| Compound | Space group | Functional | Remark | Longitudinal speed of sound in a polycrystal [km/s] | Transverse speed of sound in a polycrystal [km/s] | Elastic Debye temperature [K] |
|---|---|---|---|---|---|---|
| Ti2WCu | Fm-3m | EAM (force field) | - | 4.972 | 2.401 | 318.7 |
| HfTaNbIr | F-43m | SevenNet-l3i5 (machine-learned potential) | - | 4.108 | 1.492 | 193.8 |
| W2PtPd3 | Pmm2 | DFT (PBEsol) | - | 5.254 | 2.806 | 381.1 |
| TiNb2Ir9 | P-3m1 | DFT (PBEsol) | - | 5.804 | 3.405 | 461.4 |
| InAl7N5As2P | Pm | DFT (PBEsol) | - | 6.907 | 3.682 | 500.1 |
| Ca6SnSe2S6 | Fm-3m | PET-OMat-S (machine-learned potential) | - | 5.412 | 3.233 | 361.1 |
| Pt6ZnSb | Fm-3m | PET-OMat-S (machine-learned potential) | - | 3.784 | 1.576 | 210.6 |
| In4AsP3 | Cm | PET-OMat-S (machine-learned potential) | - | 4.429 | 2.481 | 273.3 |
| V3MoCu4Al4 | I4mm | DFT (PBEsol) | - | 6.381 | 3.488 | 488.8 |
| Nb5VMo2 | C2 | DFT (PBEsol) | - | 5.463 | 2.304 | 305.4 |
| BaRuIn3 | Pm-3m | SevenNet-0 (machine-learned potential) | - | 3.635 | 1.521 | 166.8 |
| Ba3SrAu4Sn2 | C2 | DFT (PBEsol) | - | 2.945 | 1.520 | 165.9 |
| GaAlBSbP2 | C2 | DFT (PBEsol) | - | 6.039 | 3.437 | 423.7 |
| Mn3Ni2 | Immm | DFT (PBEsol) | - | 6.513 | 3.247 | 496.4 |
| PdC2 | Pa-3 | SevenNet-l3i5 (machine-learned potential) | - | 5.787 | 2.341 | 358.6 |
| Mn3Si | Pm-3n | HSE06 hybrid DFT | doubtful | 5.378 | 3.484 | 456.9 |
| MnIrPtAu | Pmmm | HSE06 hybrid DFT | not the ground state | 4.253 | 2.193 | 294.2 |
| Hf6CuAg5 | Cmm2 | DFT (PBEsol) | - | 4.099 | 2.158 | 271.9 |
| MgCdSnSeS2 | Cm | DFT (PBEsol) | - | 4.608 | 2.440 | 292.9 |
| Li2AcAlTeSe2S | P1 | DFT (PBEsol) | - | 3.834 | 2.109 | 244.1 |
| Ba4B2O6BrCl | P3m1 | DFT (PBEsol) | - | 4.114 | 2.154 | 264.9 |
| Co4P4Se3S | R3 | DFT (PBEsol) | - | 7.197 | 4.414 | 606.0 |
| Mg2Sc6BO | Fm-3m | SevenNet-0 (machine-learned potential) | - | 6.216 | 2.443 | 304.7 |
| MgZrRu4 | F-43m | PET-OMat-S (machine-learned potential) | - | 5.287 | 2.117 | 281.7 |
| CoNi3V2Si6 | Fmm2 | DFT (PBEsol) | - | 7.289 | 3.838 | 542.9 |
| Sr2Ag2AsPO8 | Amm2 | DFT (PBEsol) | - | 4.844 | 2.152 | 297.1 |
| V10InGa | C2/m | HSE06 hybrid DFT | - | 6.479 | 3.434 | 476.3 |
| SrCaAgSb | F-43m | PET-OMAD-S (machine-learned potential) | - | 3.606 | 2.091 | 228.2 |
| Y2PtAu | Fm-3m | PET-OMAD-S (machine-learned potential) | - | 3.739 | 1.844 | 222.3 |
| Sn6Si5Ge | Cm | GFN1-xTB (tight binding) | - | 4.324 | 2.080 | 231.5 |
| NbV7Ru4 | Cm | r2SCAN meta-GGA | - | 6.690 | 3.511 | 489.3 |
| Ba2Pd2SiGe5 | Amm2 | DFT (PBEsol) | - | 4.479 | 2.512 | 302.7 |